{"formula": "cadmium indium aluminum oxide CdInAlO4", "sg": "R3m, No. 160", "case": "(11-20)-oriented surface, film 5.0 angstroms in thickness", "xc": "PBE", "ionization potential (IP) [eV]": 5.59}
{"formula": "zinc-blende InSb", "sg": "F-43m", "case": "(110) surface, 9.4 Å film", "xc": "HSE06", "ionization potential (IP) [eV]": 4.94, "measured": "ionisation energy = 4.77 eV (single crystal, (110) face, photoelectric threshold)"}